{"formula": "an As dangling bond (backed by two Ga) with O in place of the As near the interface of Al2O3 on As-terminated GaAs(001)", "case": "0.7 Å into the GaAs from interface 1, the upper As-terminated (001) face of GaAs against Al2O3", "xc": "r2SCAN", "remark": "one site in one model; shallow levels aren't counted", "charge state with the lowest formation energy at every Fermi level in the GaAs gap [e]": 0.00}